DFT results

At the rev-vdW-DF2 level, Mo4SeTe7 in Pm shows a harmonic average of the effective mass of holes over crystal directions of 2.034 m0.
According to r2SCAN, Sr2HfZrO6 in Amm2 (remark: doubtful) has a harmonic average of the effective mass of holes over crystal directions of 1.389 m0.
At the revTPSS level, Li2SnTeO6 in R3 shows a harmonic average of the effective mass of holes over crystal directions of 2.506 m0.
According to PBE+D3+SOC, Cd2SnGeO6 in R3 ((0001) biaxial strain, ε∥ = +1%, ε⊥ = 0) has a harmonic average of the effective mass of holes over crystal directions of 2.124 m0.
At the PBE level, MgTiTa2O8 in P2 shows a harmonic average of the effective mass of holes over crystal directions of 2.031 m0.
At the PBE level, CdHfCl6 in R-3m shows a harmonic average of the effective mass of holes over crystal directions of 3.784 m0.
At the optB88-vdW level, Ba2SnTiO6 in P4/mmm (strained +4.5% in shear between [100] and [001]) shows a harmonic average of the effective mass of holes over crystal directions of 1.144 m0.
At the PBEsol level, Sr2ZrSnO6 in P4/m shows a harmonic average of the effective mass of holes over crystal directions of 1.129 m0.